1. B2 potassium iodide: GGA-PBE total (electronic + ionic) dielectric constant 10.4 [observed: KI (Fm-3m): static permittivity = 4.9 (at 2 MHz)]
2. GeHf5N8 (Pm): GGA-PBE total (electronic + ionic) dielectric constant 14.9
3. MgZnO2 (P3m1), +1.2% biaxial strain in the (0001) plane: GGA-PBE total (electronic + ionic) dielectric constant 8.1
4. PtRb2S2 (Immm): GGA-PBE total (electronic + ionic) dielectric constant 9.6
5. cubic double perovskite TaScBa2O6: GGA-PBEsol total (electronic + ionic) dielectric constant 41.9
6. aluminum monoxycarbide (P-6m2), at 3 GPa: GGA-PBEsol total (electronic + ionic) dielectric constant 14.3
7. wurtzite zinc selenide (P6_3mc): GGA-PBEsol (remark: doubtful) total (electronic + ionic) dielectric constant 10.0 [observed: ZnSe (F-43m): static permittivity = 9.1 (unclamped)]
8. TiGeO4 (Cmmm): GGA-PBEsol (remark: doubtful) total (electronic + ionic) dielectric constant 65.2
9. t-zirconia, +2.4% uniaxial strain along [110]: GGA-PBEsol total (electronic + ionic) dielectric constant 70.9 [observed: unstrained ZrO2 (tetragonal, P42/nmc): static permittivity = 26 (ceramic, 298 K, at 100 kHz)]
10. Zn2CdMgS4 (P3m1), -1% biaxial strain in the (0001) plane: GGA-PBEsol total (electronic + ionic) dielectric constant 8.6
11. AlBN2 (P3m1), at 2 GPa: GGA-PBEsol total (electronic + ionic) dielectric constant 10.2
12. MgS3 (P-42_1m): GGA-PBEsol total (electronic + ionic) dielectric constant 9.9
13. aluminum arsenide: GGA-PBE total (electronic + ionic) dielectric constant 11.6 [observed: static permittivity = 10.06 (300 K)]
14. rutile ZnF2 (P42/mnm): r²SCAN total (electronic + ionic) dielectric constant 7.5
15. MgZn3O4 (P3m1): GGA-PBEsol (remark: doubtful) total (electronic + ionic) dielectric constant 8.9
16. B1 rubidium bromide, +2% biaxial strain in the (001) plane, other dimensions held: GGA-PBEsol total (electronic + ionic) dielectric constant 5.9 [observed: unstrained RbBr (NaCl structure, Fm-3m): static permittivity = 4.64 (298 K, at 1.6 kHz)]
17. PtK2H4 (I4/mmm): GGA-PBEsol total (electronic + ionic) dielectric constant 5.9
18. ZnCd2MgS4 (P3m1), +1.5% biaxial strain in the (0001) plane, other dimensions held: GGA-PBEsol total (electronic + ionic) dielectric constant 9.2
19. PbClBr (P4/nmm): LDA total (electronic + ionic) dielectric constant 25.6
20. rock salt silver chloride (Fm-3m), +1.6% uniaxial strain along [001], other dimensions held: GGA-PBE total (electronic + ionic) dielectric constant 17.4 [observed: unstrained AgCl (Fm-3m): static permittivity = 11.14 (low frequency (e.g. 60 Hz or 1 kHz))]
21. yttrium disilicate (P2_1/m): r²SCAN total (electronic + ionic) dielectric constant 9.3
22. ordered MgS0.5Se0.5 (R3m): GGA-PBEsol total (electronic + ionic) dielectric constant 7.1
23. GaSc4N5 (I4/m): GGA-PBEsol total (electronic + ionic) dielectric constant 64.7
24. Mg2Zn2SSe3 (P3m1), -1% biaxial strain in the (0001) plane: GGA-PBEsol total (electronic + ionic) dielectric constant 8.4